Measurements on GaSb (F-43m) find a static permittivity of 15.7 (zincblende, 298 K). We ran r2SCAN and r2SCAN+rVV10 on cubic GaSb and found that its low-frequency dielectric constant is 16.3.
We ran r2SCAN + spin-orbit coupling on Hg2CdS3 (space group No. 36) (remark: The undoped crystal's own electrons and holes change the coefficient by 10 μV/K or more up to 10¹⁸ per cm³ at 600 K and up to 10¹⁹ at 900 K, and the second set's often at heavier doping and lower temperature too. Those values, of which some even have their sign reversed, hang on the gap, and on giving electrons and holes the same relaxation time. r2SCAN usually makes a gap too narrow. HSE06 gives these bands a gap of 1.02 eV) and found that its intrinsic Seebeck coefficient at room temperature is -617 μV K⁻¹, its intrinsic Seebeck coefficient at 600 K is -297 μV K⁻¹ and its intrinsic Seebeck coefficient at 900 K is -194 μV K⁻¹.
We ran r²SCAN on HoAsSe (space group No. 62) (remark: without LO-TO splitting) and found that its top zone-centre optical mode is 191 cm^-1.
When Cr(BF4)2 (space group No. 15) is calculated with r2SCAN+U, the specific isochoric heat capacity cv at T = 298 K is 0.834 J g⁻¹ K⁻¹.
We ran r2SCAN+rVV10 on K2Te2 (space group No. 189) and found that its K root mean square displacement (1D RMSD) at 298 K is 0.172 Å and its Te root mean square displacement (1D RMSD) at 298 K is 0.171 Å.
When YOF (space group No. 62) (at 300 K) is calculated with r²SCAN, the force from third-order IFCs as % of that from second-order IFCs at classical thermal displacements is 14, the percentage contribution of four-phonon processes to the scattering of heat-carrying phonons is 6 and the percentage contribution of tunneling to thermal conductivity is 6.
Experiment gives MnO (Fm-3m) a thermal conductivity of 11 W/(m K) (298 K). We ran r2SCAN+U on wurtzite MnO (at 300 K) and found that its phononic part of the thermal conductivity is 19 W/mK, its lattice thermal conductivity κl in the absence of isotopic disorder is 19 W/mK, its lattice thermal conductivity at a grain size of 100 nm is 12 W/mK, its thermal diffusivity of the lattice is 7.5 mm²/s, its isochoric heat capacity Cv is 2.56 MJ/(m³ K) and its anharmonic phonon linewidth as a percentage of phonon frequency (weighted by heat capacity) is 1.2.
When Rb4CaBr6 (space group No. 167) (at 300 K) is calculated with r2SCAN+rVV10, the phonon frequency below which 50% of the heat is carried is 25 cm^-1 and the phonon frequency below which 90% of the heat is carried is 78 cm^-1.
We ran r2SCAN+rVV10 on PtP2O6F2 (space group No. 147) (at 600 K) and found that its phonon frequency below which 50% of the heat is carried is 48 cm^-1 and its phonon frequency below which 90% of the heat is carried is 126 cm^-1.
We ran r²SCAN on GdY7O12 (space group I212121) (at 600 K) and found that its force from third-order IFCs as % of that from second-order IFCs at classical thermal displacements is 20, its percentage contribution of four-phonon processes to the scattering of heat-carrying phonons is 4 and its percentage contribution of tunneling to thermal conductivity is 16.
We ran r²SCAN on Li4Ca2MgSi2N6 (space group No. 12) (at 600 K) and found that its median phonon mean free path for heat conduction is 9.2 nm, its median heat-carrier speed is 5.3 km s⁻¹ and its thermal-conductivity-weighted median phonon lifetime is 1.5 ps.
When holes in LaOS (space group Cmce) is calculated with r2SCAN + spin-orbit coupling, the thermoelectric power at 600 K and a carrier density of 1e+18 cm⁻³ is 621 μV K⁻¹, the thermoelectric power at 600 K and a carrier density of 1e+19 cm⁻³ is 423 μV K⁻¹, the thermoelectric power at 600 K and a carrier density of 1e+20 cm⁻³ is 225 μV K⁻¹ and the thermoelectric power at 600 K and a carrier density of 1e+21 cm⁻³ is 52 μV K⁻¹.